DFT results

Formula	Case	Method	Remark	Impurity segregation energy with respect to a substitutional lattice site in bulk RhAl (negative if bound) [eV]
substitutional Ag on the Al site at the Σ3 (112)[1-10] symmetric tilt grain boundary of CsCl-type RhAl	substituting on the most open Al site, one solute atom per 0.87 nm²	r²SCAN	not checked against measurements	0.03